Computed values

[rev-vdW-DF2] CH3C(CH)CH2 adsorbed on Mo(110): nearest surface Mo distance from adsorbate C = 2.18 Å, nearest surface Mo distance from adsorbate H = 2.04 Å, adsorbate C–H bond length = 1.15 Å, maximum C-C bond length within the adsorbate = 1.50 Å